When an isolated pair of neutral Al and Ni atoms (lowest electronic state found, relative to the separate atoms) is calculated with scalar-relativistic CCSD(T) (remark: not checked against measurements), the interatomic potential at 2 Å is -1.839 eV. When the silicon nitride wet-etch step in which H2O cleaves the Si-N bond of the model cluster SiF3-N(SiH3)2 in aqueous solution (extra explicit H2O: 3, medium: pure water, path: associative, not the lowest found) is calculated with LC-ωPBE-D3(BJ)/SMD//B3LYP-D4 (remark: this method missed its lab check; ωB97M-V's Si-N barriers are far below those from measured etch rates), the Gibbs free energy barrier at 25 °C (largest rise from the reactants or any preceding minimum) is 34.5 kJ mol⁻¹. When the gas-phase dissociative electron attachment e⁻ + Mg(OH)(OtBu) → Mg(OtBu)⁻ + OH is calculated with ωB97M-V//ωB97X-D3(BJ) (remark: not checked against measurements), the thermochemical threshold Eth(0 K) is 3.36 eV. We ran LAK on r2SCAN geometries on an O atom (bonded to 1 In, 1 Ga and 1 Zn at 1.87 to 2.07 Å) in a-InGaZnO4 at a low density of 4.75 g/cm³ (defect-free, melt-quenched sample 2) (remark: such values missed their lab check; a learned potential made the glass) and found that its ¹⁷O C_Q is 5.06 MHz.